Computed values

Formula  Space group  Theory  Result
HfZr2Se4  C2/m  r2SCAN  hafnium 5d density of states at the Fermi energy per eV per hafnium atom 0.82; zirconium 4d density of states at the Fermi energy per eV per zirconium atom 0.67; selenium 4p density of states at the Fermi energy per eV per selenium atom 0.085
Hf4PdC2  Cmcm  r2SCAN  hafnium 5d density of states at the Fermi energy per eV per hafnium atom 0.54; palladium 4d density of states at the Fermi energy per eV per palladium atom 0.21; carbon 2p density of states at the Fermi energy per eV per carbon atom 0.098
LaFe<sub>2</sub>Al<sub>9</sub>  #141  r2SCAN  lanthanum 5d density of states at the Fermi energy per eV per lanthanum atom 0.76; lanthanum 4f density of states at the Fermi energy per eV per lanthanum atom 0.13; iron 3d density of states at the Fermi energy per eV per iron atom 0.96; aluminum 3p density of states at the Fermi energy per eV per aluminum atom 0.23
Hf<sub>3</sub>Mn<sub>2</sub>Fe  #123  r2SCAN  hafnium 5d density of states at the Fermi energy per eV per hafnium atom 0.61; manganese 3d density of states at the Fermi energy per eV per manganese atom 0.83; iron 3d density of states at the Fermi energy per eV per iron atom 0.38
CsCl-type CaCd  -  r2SCAN  calcium 3d density of states at the Fermi energy per eV per calcium atom 0.61; cadmium 4d density of states at the Fermi energy per eV per cadmium atom 0.006
Sr<sub>3</sub>CaZn<sub>8</sub>  #160  r2SCAN  strontium 4d density of states at the Fermi energy per eV per strontium atom 0.97; calcium 3d density of states at the Fermi energy per eV per calcium atom 0.78; zinc 3d density of states at the Fermi energy per eV per zinc atom 0.008
Ca<sub>2</sub>NiRh<sub>2</sub>  #71  r2SCAN  calcium 3d density of states at the Fermi energy per eV per calcium atom 0.11; nickel 3d density of states at the Fermi energy per eV per nickel atom 0.76; rhodium 4d density of states at the Fermi energy per eV per rhodium atom 0.63
Sc<sub>5</sub>Si<sub>2</sub>Te  #140  r2SCAN  scandium 3d density of states at the Fermi energy per eV per scandium atom 0.99; silicon 3p density of states at the Fermi energy per eV per silicon atom 0.16; tellurium 5s density of states at the Fermi energy per eV per tellurium atom 0.011; tellurium 5p density of states at the Fermi energy per eV per tellurium atom 0.041
Nb<sub>4</sub>NiGa  #124  r2SCAN  niobium 4d density of states at the Fermi energy per eV per niobium atom 0.90; nickel 3d density of states at the Fermi energy per eV per nickel atom 0.45; gallium 4s density of states at the Fermi energy per eV per gallium atom 0.014; gallium 4p density of states at the Fermi energy per eV per gallium atom 0.11
anticotunnite magnesium silicide  -  r2SCAN  silicon 3p density of states at the Fermi energy per eV per silicon atom 0.26
La<sub>2</sub>Pt<sub>4</sub>Ga<sub>3</sub>Sn  #115  r2SCAN  lanthanum 5d density of states at the Fermi energy per eV per lanthanum atom 0.67; lanthanum 4f density of states at the Fermi energy per eV per lanthanum atom 0.078; platinum 5d density of states at the Fermi energy per eV per platinum atom 0.28; gallium 4s density of states at the Fermi energy per eV per gallium atom 0.061; gallium 4p density of states at the Fermi energy per eV per gallium atom 0.46; tin 5s density of states at the Fermi energy per eV per tin atom 0.017
TmTe3  Cmcm  r²SCAN+rVV10  thulium 5d density of states at the Fermi energy per eV per thulium atom 0.036; tellurium 5s density of states at the Fermi energy per eV per tellurium atom 0.017; tellurium 5p density of states at the Fermi energy per eV per tellurium atom 0.22
La<sub>2</sub>Ni<sub>4</sub>SbAs<sub>3</sub>  #115  r2SCAN  lanthanum 5d density of states at the Fermi energy per eV per lanthanum atom 0.34; lanthanum 4f density of states at the Fermi energy per eV per lanthanum atom 0.074; nickel 3d density of states at the Fermi energy per eV per nickel atom 0.54; antimony 5s density of states at the Fermi energy per eV per antimony atom 0.032; antimony 5p density of states at the Fermi energy per eV per antimony atom 0.20; arsenic 4s density of states at the Fermi energy per eV per arsenic atom 0.022
NiCu<sub>5</sub>Al<sub>2</sub>  #55  r2SCAN  nickel 3d density of states at the Fermi energy per eV per nickel atom 0.65; copper 3d density of states at the Fermi energy per eV per copper atom 0.11; aluminum 3p density of states at the Fermi energy per eV per aluminum atom 0.52
HfZr<sub>2</sub>Fe  #12  r2SCAN  hafnium 5d density of states at the Fermi energy per eV per hafnium atom 0.83; zirconium 4d density of states at the Fermi energy per eV per zirconium atom 0.79; iron 3d density of states at the Fermi energy per eV per iron atom 0.58
Sc<sub>3</sub>NiIr<sub>2</sub>  #164  r2SCAN  scandium 3d density of states at the Fermi energy per eV per scandium atom 0.31; nickel 3d density of states at the Fermi energy per eV per nickel atom 0.53; iridium 5d density of states at the Fermi energy per eV per iridium atom 0.23
Ag<sub>2</sub>Ga<sub>5</sub>  #12  r2SCAN  silver 4d density of states at the Fermi energy per eV per silver atom 0.069; gallium 4s density of states at the Fermi energy per eV per gallium atom 0.12; gallium 4p density of states at the Fermi energy per eV per gallium atom 0.27
MnRhGe  #46  r2SCAN  manganese 3d density of states at the Fermi energy per eV per manganese atom 0.33; rhodium 4d density of states at the Fermi energy per eV per rhodium atom 0.43; germanium 4s density of states at the Fermi energy per eV per germanium atom 0.038; germanium 4p density of states at the Fermi energy per eV per germanium atom 0.23
LaAg2Si2  I4/mmm  r2SCAN  lanthanum 5d density of states at the Fermi energy per eV per lanthanum atom 0.39; lanthanum 4f density of states at the Fermi energy per eV per lanthanum atom 0.076; silver 4d density of states at the Fermi energy per eV per silver atom 0.053; silicon 3p density of states at the Fermi energy per eV per silicon atom 0.26
FePd<sub>4</sub>Cu  #65  r2SCAN  iron 3d density of states at the Fermi energy per eV per iron atom 0.66; palladium 4d density of states at the Fermi energy per eV per palladium atom 0.35; copper 3d density of states at the Fermi energy per eV per copper atom 0.16
Y<sub>3</sub>ScIn<sub>2</sub>  #65  r2SCAN  yttrium 4d density of states at the Fermi energy per eV per yttrium atom 0.66; scandium 3d density of states at the Fermi energy per eV per scandium atom 1.41; indium 5s density of states at the Fermi energy per eV per indium atom 0.017; indium 5p density of states at the Fermi energy per eV per indium atom 0.35
BaAg2Ga  R-3m  r2SCAN  barium 5d density of states at the Fermi energy per eV per barium atom 0.62; silver 4d density of states at the Fermi energy per eV per silver atom 0.075; gallium 4s density of states at the Fermi energy per eV per gallium atom 0.047; gallium 4p density of states at the Fermi energy per eV per gallium atom 0.94
NiCu6Au5  Cmmm  r2SCAN  nickel 3d density of states at the Fermi energy per eV per nickel atom 0.60; copper 3d density of states at the Fermi energy per eV per copper atom 0.097; gold 5d density of states at the Fermi energy per eV per gold atom 0.063
Ca3Mg2  Fdd2  r2SCAN  calcium 3d density of states at the Fermi energy per eV per calcium atom 0.84